Task: estimate the MACE-MPA-0 (machine-learned potential) result for SbAl3N2P2 in P3m1.
Answer: volume 16.2 Å3/atom

Q: What does DFT-PBEsol give for SrCa3Hf4Sb8 in R-3m?
A: The volume is 27.4 Å3/atom.

Q: What does MACE-MPA-0 (machine-learned potential) give for ZrCo5 in Cmmm?
A: The Voigt–Reuss–Hill shear modulus is 81.11 GPa, the Hill-averaged Young's modulus is 212.1 GPa, the total energy with respect to the F-43m structure is 56.89 meV atom⁻¹, the VRH Poisson's ratio is 0.308, the longitudinal wave velocity of the polycrystalline aggregate is 5.856 km s⁻¹ and the transverse elastic wave velocity in the polycrystal is 3.086 km s⁻¹.

Task: estimate the WC result for AsNO in Cc (at the lattice parameters of PNO).
Answer: effective mass of electrons 0.44 m₀